DFT results

amorphous Ge2As3Se5 with one added Ru atom, charge state 0, averaged over the lowest-energy site in each cell / HSE06 on r²SCAN geometries (remark: not checked against measurements; a learned potential made the glass; the guest binds to a flaw of the glass in some cells; the glass settled further in some cells) / dissolution energy with respect to a free Ru atom -5.70 eV